crystal; symmetry; theory; remark; density of states N(E) averaged over approximately EF ± 0.4 eV [states/eV per atom]
ordered BaMg2Zn0.5Cd0.5Ni; P4mm, tetragonal; AM05; doubtful; 0.663